Computed values

compound	space group	case	functional	substitution energy [eV]
zinc-blende SiGe	F-43m	Mn substituting for Si, 1 in 16	DFT-PBE	1.87